First-principles data

tetragonal TiSrO3 (I4/mcm), H-Na pair (H_i–Na_Sr), charge 0, C1 but nearly Cs symmetry, atom: the defect's H, with 1 O, 1 Na and 1 Sr as neighbours / DFT (r2SCAN) (remark: the perfect host has unstable modes in r2SCAN) / d(H···O) to the closest acceptor that O–H points towards 2.24 angstrom / D···A distance (O–H···O, nearest acceptor faced by the bond) 2.71 angstrom / O-H···O angle to the nearest acceptor that the O-H bond points toward 109 degrees
anatase (TiO2), H-Mg pair (H_i–Mg_Ti), charge -1, C1 but nearly Cs symmetry, atom: the defect's H, with 1 O as neighbours / DFT (r2SCAN) / d(H···O) to the closest acceptor that O–H points towards 2.12 angstrom / D···A distance (O–H···O, nearest acceptor faced by the bond) 2.61 angstrom / O-H···O angle to the nearest acceptor that the O-H bond points toward 109 degrees